Within optB88-vdW//rev-vdW-DF2, N$_{2}$O* → NO* + N* on Ru(0001) (remark: not checked against measurements) is found to have a reaction energy (each species adsorbed separately) of -2.15 eV. Within PBE0-D3(BJ)//ωB97X-D3(BJ), the gas-phase dissociative electron attachment e⁻ + GaMe2(SiH3) → GaMe2 + SiH3⁻ (remark: not checked against measurements) is found to have a thermochemical threshold energy at 0 K of 1.57 eV. Within PW6B95-D3(BJ)//ωB97X-D3(BJ), the product complex of the gas-phase ligand exchange MoCl4 + Zn(C2H5)2 → Mo(C2H5)Cl3 + Zn(C2H5)Cl (triplet) (remark: not checked against measurements) is found to have an enthalpy at 298 K relative to the separated reactants of -140.8 kJ/mol. gaseous PdH(acac) (name: (acetylacetonato)hydridopalladium) was studied in ωB97M-V without VV10//ωB97X-D3(BJ), where its dipole moment equals 1.97 D. An F atom (bonded to 3 Rh of the surface; one of 2 alike) of reacted XeF2 (split into Xe (on Rh) and 2 × F (on Rh)) on clean Rh(111) surface (coverage 1.01 per nm²) was studied in r2SCAN ΔSCF on r2SCAN+rVV10 geometries (remark: its lab check passed, but had no case like this; other products may be lower), where its core-level F 1s binding energy (from the Fermi level, calibrated to one measured line) equals 682.73 eV. Within transition-state theory on rev-vdW-DF2//r2SCAN+rVV10, the reaction O-H* + benzaldehyde → O-(benzaldehyde·H)* on amorphous SiO$_{2}$ surface with an OH density of 4.1 nm⁻² (1.45 nm² cell, gas at 10 Pa) (remark: this method missed its lab check on sticking probabilities; one patch of a glass that a learned potential made; the product can fall back, so it assumes a further step that takes 1 s; the slab has a lower form) is found to have a log10 of the net rate per site in s⁻¹, ignoring competing reactions (150 °C) of -7.3, a log10 of the net rate per site in s⁻¹, ignoring competing reactions (250 °C) of -8.7, a log10 of the net rate per site in s⁻¹, ignoring competing reactions (350 °C) of -9.8 and a log10 of the net rate per site in s⁻¹, ignoring competing reactions (450 °C) of -10.5. The reaction B-C + H2O → B-OH + H-C of one molecule with one B-C bond in a-SiBCN containing 8 at.% H (Si$_{28}$B$_{24}$N$_{54}$C$_{8}$H$_{10}$ cell) (at one 1.42 Å bond picked for a low transition state, with the attacked B bonded to 1 N and 1 C, and the leaving C to 1 B and 2 Si at angles of 117° and 125° to the bond, in the product) was studied in r2SCAN+rVV10 (remark: the glass is a bond-switching model; the molecule splits at another bond first; the attacked bond doesn't fully break), where its distance from the attacked B to the leaving C equals 1.59 Å, its distance from the attacked B to the molecule's O equals 1.37 Å, its distance from the molecule's O to the transferred H equals 3.35 Å and its distance from the leaving C to the transferred H equals 1.10 Å. B bound to the Al vacancy in Ni$_{3}$Al in No. 221 was studied in PBEsol on rescaled r2SCAN geometries (remark: not checked against measurements; run without spin, though r2SCAN would give the crystal moments), where its log10 of the vacancies per host atom needed to trap half of the B (100 °C) equals -11.2, its log10 of the vacancies per host atom needed to trap half of the B (400 °C) equals -7.3 and its log10 of the vacancies per host atom needed to trap half of the B (800 °C) equals -5.5. the solution-phase reaction HCl + SiF$_{2}$(OH)(OSiH$_{3}$) → SiH$_{3}$(OH) + SiF$_{2}$Cl(OH) (solvent: water) (undissociated molecules at 1 mol/L in pure water, no explicit solvent) was studied in PBE0-D3(BJ)/SMD//B3LYP-D4 (remark: checked against only a few measurements), where its Gibbs energy of reaction at 25 °C equals 21.7 kJ/mol. vacancy-compensated Mg-doped Pca2₁ ZrO$_{2}$, Mg on 3.12% of cation sites and vacancies on 1.56% of O sites (clamped to the polar phase's (111) plane at +1% biaxial strain, in its own lowest orientation, one quasi-random Zr31MgO63 cell) was studied in r2SCAN+rVV10 (remark: not checked against measurements), where its energy relative to the polar Pca21 film equals 0.0 meV per formula unit. Within ωB97M(2)//PBE0-D3(BJ), the gas-phase reaction Si(NEtMe)4 + H2O → Si(NEtMe)3(OH) + HNEtMe (remark: not checked against measurements) is found to have a reaction enthalpy at 298 K of -38.3 kJ/mol. Interstitial N in monoclinic HfO2 in P21/c was studied in r2SCAN with HSE06 band edges (remark: a lower state may be missing; a charge may not be stable; such peaks were too low in GaN), where its emission peak if radiative (electron capture at charge 0) equals 1.61 eV. COOH* → CO* + OH* on Mo(111) was studied in harmonic transition-state theory on optB88-vdW//rev-vdW-DF2 (remark: the same calculation in rev-vdW-DF2 missed its lab check on barriers), where its log10 of the forward rate constant in s⁻¹ (200 °C) equals 11.9, its log10 of the forward rate constant in s⁻¹ (300 °C) equals 12.1, its log10 of the forward rate constant in s⁻¹ (400 °C) equals 12.3 and its log10 of the backward rate constant in s⁻¹ (300 °C, per site at unit coverages) equals 2.4. Within HSE06//r2SCAN+rVV10, initially bare monoclinic ZrO2(-111), after adsorbing 6.8 HBr per nm² (1.33 nm² cell) (remark: a rebuilt layer, which a real surface needn't reach) is found to have a shift of the vacuum level from the unmodified surface (against the potential deep in the slab) of 1.68 eV. orthorhombic Ni$_{2}$Ge (r2SCAN structure, axes b < a < c) was studied in LAK, where its mean Fermi velocity equals 4.36 ×10⁵ m/s. NiO(CH$_{2}$CHCH$_{2}$)* → Ni(CH$_{2}$CHCH$_{2}$)* + O* on Ni(111) was studied in r2SCAN+rVV10//rev-vdW-DF2 (remark: the same calculation in rev-vdW-DF2 missed its lab check; the saddle has no imaginary mode on a rigid slab), where its activation barrier from the adsorbed reactant equals 0.52 eV.